Computed values

When perovskite manganese(II) titanate is calculated with r2SCAN+U, the theoretical least direct gap is 2.10 eV.
We ran r2SCAN on Al<sub>2</sub>Zn<sub>3</sub>S<sub>6</sub> in R3 (at 600 kelvin) and found that its lattice thermal conductivity (a) is 5.2 W/(m K), its lattice thermal conductivity (b) is 5.2 W/(m K) and its lattice thermal conductivity (c) is 4.8 W/(m K).
When hole transport in SmCsS<sub>2</sub> in R-3m is calculated with HSE06, the highest power factor over relaxation time (with a coefficient of at least 100 microvolt per K, 300 K) is 11 ×10¹⁰ W/(m K² s).
When GaInAg<sub>2</sub>Te<sub>4</sub> in I-4 (at 300 kelvin) is calculated with r2SCAN+rVV10, the lattice thermal conductivity (a) is 1.5 W/(m K), the lattice thermal conductivity (b) is 1.5 W/(m K) and the lattice thermal conductivity (c) is 1.4 W/(m K).